First-principles data

Crystal, Symmetry, Theory, Result
LaMgPt4Al2, "R-3m, no. 166", DFT (r2SCAN), avg. Bader vol. (La) 21.4 Å^3; avg. Bader vol. (Mg) 4.6 Å^3; avg. Bader vol. (Pt) 26.1 Å^3; avg. Bader vol. (Al) 6.3 Å^3
Y2AlVO6, "P21/c, no. 14", r²SCAN+U, average on-site plus induced spin moment μs per V 2 μ_B